{"compound": "monoclinic HfO2(-111) with oxygen replaced by sulfur at 0.8 per nm², starting from the clean surface", "system": "recoil ejection of S from the surface, 1.31 nm² slab at 0 K, outermost S with 3 bonds to substrate Hf, launched at 8.819 eV along the outward normal, single run", "method": "r²SCAN molecular dynamics", "kinetic energy of the S along the normal (at 7.54 fs) [eV]": 7.79, "kinetic energy of the S along the normal (at 15.91 fs) [eV]": 5.68, "kinetic energy of the S along the normal (at 24.18 fs) [eV]": 3.89, "kinetic energy of the S along the normal (at 36.7 fs) [eV]": 2.23, "kinetic energy of the S along the normal (at 52.91 fs) [eV]": 1.46, "kinetic energy of the S along the normal (at 70.91 fs) [eV]": 1.09}